{"formula": "CaZrO3", "sg": "R3c", "experimental value": "CaZrO3 (perovskite type, Pnma): density = 4.621 g/cm³ (X-ray cell volume)", "xc": "r²SCAN", "ρ [g/cc]": 4.49, "signed distance to the hull of all other phases (positive above) [meV atom⁻¹]": 12, "cohesive energy [eV per atom]": 6.84}
{"formula": "Be7CdSn8Sb16", "sg": "I-4", "xc": "HSEsol", "ρ [g/cc]": 5.71, "signed distance to the hull of all other phases (positive above) [meV atom⁻¹]": 11}
{"formula": "Y3Si6N11", "sg": "P4bm", "xc": "r²SCAN", "ρ [g/cc]": 4.12, "signed distance to the hull of all other phases (positive above) [meV atom⁻¹]": -44, "cohesive energy [eV per atom]": 6.19}
{"formula": "Hf15ReO32", "sg": "Cm", "xc": "r²SCAN", "ρ [g/cc]": 11.75, "signed distance to the hull of all other phases (positive above) [meV atom⁻¹]": 158, "cohesive energy [eV per atom]": 7.55}
{"formula": "Ba(BF4)F", "sg": "Pmn2_1", "xc": "r²SCAN+rVV10", "ρ [g/cc]": 4.35, "signed distance to the hull of all other phases (positive above) [meV atom⁻¹]": -9, "cohesive energy [eV per atom]": 5.55}
{"formula": "AgHg7Cd16Se16S8", "sg": "P1", "xc": "r²SCAN+rVV10", "ρ [g/cc]": 6.13, "signed distance to the hull of all other phases (positive above) [meV atom⁻¹]": 44, "cohesive energy [eV per atom]": 2.57, "total DOS at the Fermi energy [per eV per atom]": 0.23}
{"formula": "PdAg2Au2", "sg": "P-1", "xc": "r²SCAN", "ρ [g/cc]": 14.09, "signed distance to the hull of all other phases (positive above) [meV atom⁻¹]": 17, "cohesive energy [eV per atom]": 3.43, "total DOS at the Fermi energy [per eV per atom]": 0.27}
{"formula": "cubic perovskite strontium stannate", "experimental value": "SrSnO3 (perovskite, Pnma): density = 6.434 g/cm³ (from unit-cell volume)", "xc": "r²SCAN+rVV10", "ρ [g/cc]": 6.36, "signed distance to the hull of all other phases (positive above) [meV atom⁻¹]": 35, "cohesive energy [eV per atom]": 5.32}
{"formula": "H-phase Ti2AlN", "experimental value": "density = 4.3 g/cm³", "xc": "r²SCAN", "ρ [g/cc]": 4.34, "signed distance to the hull of all other phases (positive above) [meV atom⁻¹]": -30, "cohesive energy [eV per atom]": 5.73, "total DOS at the Fermi energy [per eV per atom]": 0.46}
{"formula": "Sc6NiTe2", "sg": "P-62m", "xc": "r²SCAN", "ρ [g/cc]": 4.97, "signed distance to the hull of all other phases (positive above) [meV atom⁻¹]": -10, "cohesive energy [eV per atom]": 4.45, "total DOS at the Fermi energy [per eV per atom]": 1.08}
{"formula": "SrPdAl", "sg": "Pbcm", "xc": "r²SCAN", "ρ [g/cc]": 5.30, "signed distance to the hull of all other phases (positive above) [meV atom⁻¹]": 13, "cohesive energy [eV per atom]": 3.83, "total DOS at the Fermi energy [per eV per atom]": 0.41}
{"formula": "Pd2BiTe", "sg": "P-6m2", "xc": "r²SCAN+rVV10", "ρ [g/cc]": 10.43, "signed distance to the hull of all other phases (positive above) [meV atom⁻¹]": -7, "cohesive energy [eV per atom]": 3.85, "total DOS at the Fermi energy [per eV per atom]": 0.46}
{"formula": "Sc8CoCu2", "sg": "C2/m", "xc": "r²SCAN", "ρ [g/cc]": 4.12, "signed distance to the hull of all other phases (positive above) [meV atom⁻¹]": 2, "cohesive energy [eV per atom]": 4.23, "total DOS at the Fermi energy [per eV per atom]": 0.53}
{"formula": "Ca3CuNi4(SO4)8", "sg": "P-1", "xc": "r²SCAN+U", "ρ [g/cc]": 3.46, "signed distance to the hull of all other phases (positive above) [meV atom⁻¹]": 29}
{"formula": "MgTiTeO6", "sg": "P42nm", "xc": "r²SCAN+U", "ρ [g/cc]": 5.05, "signed distance to the hull of all other phases (positive above) [meV atom⁻¹]": -20}
{"formula": "ordered Ba0.5Ca0.5CO3", "sg": "P2_1/m", "experimental value": "density = 3.66 g/cm³ (barytocalcite, measured specific gravity, natural mineral)", "xc": "r²SCAN+rVV10", "ρ [g/cc]": 3.78, "signed distance to the hull of all other phases (positive above) [meV atom⁻¹]": -2, "cohesive energy [eV per atom]": 6.19}
{"formula": "Ba16Sc7VMo8O48", "sg": "I4/mmm", "xc": "r²SCAN+U", "ρ [g/cc]": 6.22, "signed distance to the hull of all other phases (positive above) [meV atom⁻¹]": 8}
{"formula": "ScHf3N4", "sg": "Pm-3m", "xc": "r²SCAN+rVV10", "ρ [g/cc]": 11.57, "signed distance to the hull of all other phases (positive above) [meV atom⁻¹]": 7, "cohesive energy [eV per atom]": 7.53, "total DOS at the Fermi energy [per eV per atom]": 0.25}
{"formula": "ZrAsSe", "sg": "Immm", "xc": "r²SCAN+rVV10", "ρ [g/cc]": 6.65, "signed distance to the hull of all other phases (positive above) [meV atom⁻¹]": -26, "cohesive energy [eV per atom]": 5.22, "total DOS at the Fermi energy [per eV per atom]": 0.13}
{"formula": "Zr32SiTe31", "sg": "Cm", "xc": "r²SCAN", "ρ [g/cc]": 7.27, "signed distance to the hull of all other phases (positive above) [meV atom⁻¹]": 43, "cohesive energy [eV per atom]": 5.01, "total DOS at the Fermi energy [per eV per atom]": 0.34}
{"formula": "Y4In2N", "sg": "I4/mmm", "xc": "r²SCAN+rVV10", "ρ [g/cc]": 5.66, "signed distance to the hull of all other phases (positive above) [meV atom⁻¹]": 101, "cohesive energy [eV per atom]": 4.87, "total DOS at the Fermi energy [per eV per atom]": 0.46}
{"formula": "Nd2Ni12P7", "sg": "P-6", "xc": "PBEsol", "ρ [g/cc]": 7.76, "signed distance to the hull of all other phases (positive above) [meV atom⁻¹]": 2, "total DOS at the Fermi energy [per eV per atom]": 0.49}
{"formula": "BaCo2(AsO4)2 (BCAO)", "sg": "R-3", "xc": "r²SCAN", "ρ [g/cc]": 5.21, "signed distance to the hull of all other phases (positive above) [meV atom⁻¹]": 1, "cohesive energy [eV per atom]": 4.81}
{"formula": "Mn4Fe3Al", "sg": "Immm", "xc": "r²SCAN", "ρ [g/cc]": 6.75, "signed distance to the hull of all other phases (positive above) [meV atom⁻¹]": 42, "cohesive energy [eV per atom]": 3.87, "total DOS at the Fermi energy [per eV per atom]": 0.53}